MACE-MPA-0 (machine-learned potential) gives tetragonal LaCo2GeSi (space group I4mm, #107) a shear modulus (Hill average) of 67.01 GPa, a Young's modulus (Hill average) of 167.0 GPa, an elastic constant C11 of 194.2 GPa, an elastic constant C12 of 58.14 GPa, an elastic constant C13 of 79.15 GPa and an elastic constant C33 of 164.8 GPa.